- bixbyite diindium trioxide, Be$_\text{In}$, charge 0, spin 1/2, on the In site with 6 O at a mean 2.19 Å, about C1 symmetry, nucleus: In with 6 O at 2.18 to 2.20 Å, 3.7 Å from the atom with the most spin: DD-PBE0 on HSE06 geometries (remark: a lower, rearranged state exists) quadrupolar coupling constant C$_{Q}$ of ¹¹⁵In 151 MHz, site spin magnetisation (Voronoi-cell integration) -0.001 electrons